Simulation summary

θ-alumina, migration of the Ni interstitial, path: the lowest for long-range travel along one line, charge +2 / PBEsol (remark: a rival form or path lies close; not checked against measurements) / migration volume ΔVm = ∂Em/∂P: 1.4 Å³